Computed values

With r²SCAN on r²SCAN+rVV10 geometries, we obtain for Se-site-doped 2H-MoSe2 (P63/mmc) with an atomic ratio Cl/(Se + Cl) of 1% (3.2×10²⁰ cm⁻³) (bulk layered crystal, periodic array of neutral dopants, at the undoped r2SCAN+rVV10 lattice, site symmetry 3m, no spin-orbit coupling) (remark: not checked against measurements; another form is close in energy, and other methods may prefer it) a shift of the valence band maximum on doping, referenced to the host atomic cores of -0.012 eV, an unfolded weight at the valence band edge Ev of 99 %, a Cl contribution to the valence band maximum of 0.1 %, a spin splitting at the top of the valence band (E_minority − E_majority) of 0.006 eV, a change in CBM energy due to doping, with the host atom cores as reference of -0.036 eV and a Bloch spectral weight of the CB edge of 84 %.
With HSE06 on r²SCAN geometries, we obtain for SiGe (space group F-43m) doped with Be to 1.5×10²¹ cm⁻³ (6.25% substitution of Si) (ordered alloy, periodic array of neutral dopants, at the undoped r2SCAN lattice, no spin-orbit coupling) (remark: not checked against measurements) a shift of the valence band maximum on doping, referenced to the host atomic cores of 0.320 eV, an unfolded weight at the valence band edge Ev of 94 %, a Be contribution to the valence band maximum of 4.5 %, a change in CBM energy due to doping, with the host atom cores as reference of 0.147 eV, a Bloch spectral weight of the CB edge of 99 % and a Be character of the CBM of 1.1 %.
Calculations on BP (F-43m) with O on 1.56% of the P sites (6.7×10²⁰ cm⁻³) (periodic array of neutral dopants, at the undoped r2SCAN lattice, site symmetry 3m, no spin-orbit coupling) with TASK on r²SCAN geometries (remark: not checked against measurements) yield a shift of the valence band maximum on doping, referenced to the host atomic cores of -0.069 eV, an unfolded weight at the valence band edge Ev of 86 %, an O contribution to the valence band maximum of 1.0 %, a spin splitting at the top of the valence band (E_minority − E_majority) of 0.037 eV, a change in CBM energy due to doping, with the host atom cores as reference of -0.004 eV and a Bloch spectral weight of the CB edge of 70 %.
With TASK on r²SCAN geometries, we obtain for GaSb (F-43m) with Mg on 6.25% of the Ga sites (1.1×10²¹ cm⁻³) (periodic array of neutral dopants, at the undoped r2SCAN+rVV10 lattice, no spin-orbit coupling) (remark: not checked against measurements) a shift of the valence band maximum on doping, referenced to the host atomic cores of 0.091 eV, an unfolded weight at the valence band edge Ev of 97 %, a Mg contribution to the valence band maximum of 0.5 %, a change in CBM energy due to doping, with the host atom cores as reference of 0.185 eV, a Bloch spectral weight of the CB edge of 86 % and a Mg character of the CBM of 0.2 %.
Calculations on the P-4m2 phase of GaAlAs2 with cadmium substituted for 6.25% of its aluminum atoms (6.8×10²⁰ dopants per cm³) (ordered alloy, periodic array of neutral dopants, at the undoped r2SCAN lattice, no spin-orbit coupling) with r2SCAN (remark: not checked against measurements) yield a shift of the valence band maximum on doping, referenced to the host atomic cores of 0.118 eV, an unfolded weight at the valence band edge Ev of 90 %, a Cd contribution to the valence band maximum of 3.5 %, a change in CBM energy due to doping, with the host atom cores as reference of 0.037 eV, a Bloch spectral weight of the CB edge of 97 % and a Cd character of the CBM of 0.2 %.
Calculations on cubic In2O3 (Ia-3) doped with 1.9×10²¹ cm⁻³ Ce (6.25% of the In sites) (periodic array of neutral dopants, site beside 6 O, at the undoped r2SCAN lattice, site symmetry 2, no spin-orbit coupling) with TASK on r²SCAN geometries (remark: not checked against measurements; another form is close in energy, and other methods may prefer it; dopant states pin the Fermi level, so the carrier count is an estimate) yield a shift of the valence band maximum on doping, referenced to the host atomic cores of -0.072 eV, an unfolded weight at the valence band edge Ev of 93 %, a Ce contribution to the valence band maximum of 1.7 %, a spin splitting at the top of the valence band (E_minority − E_majority) of -0.001 eV, a change in CBM energy due to doping, with the host atom cores as reference of 0.199 eV and a Bloch spectral weight of the CB edge of 91 %.
With TASK on r²SCAN geometries, we obtain for V-doped 4H-SiC (P6₃mc, 3.0×10²¹ cm⁻³, 6.25% of Si sites substituted) (periodic array of neutral dopants, site beside 4 C (quasi-cubic), at the undoped r2SCAN lattice, no spin-orbit coupling) (remark: not checked against measurements) a shift of the valence band maximum on doping, referenced to the host atomic cores of -0.147 eV, an unfolded weight at the valence band edge Ev of 83 %, a V contribution to the valence band maximum of 1.1 %, a spin splitting at the top of the valence band (E_minority − E_majority) of -0.001 eV, a change in CBM energy due to doping, with the host atom cores as reference of -0.051 eV and a Bloch spectral weight of the CB edge of 82 %.
Calculations on F-doped GaN (P63mc, 6.25% of N sites substituted, 2.7×10²¹ cm⁻³) (periodic array of neutral dopants, at the undoped r2SCAN lattice, site symmetry m, no spin-orbit coupling) with LAK on r²SCAN geometries (remark: not checked against measurements; another form is close in energy, and other methods may prefer it) yield a shift of the valence band maximum on doping, referenced to the host atomic cores of -0.133 eV, an unfolded weight at the valence band edge Ev of 82 % and a F contribution to the valence band maximum of 0.5 %.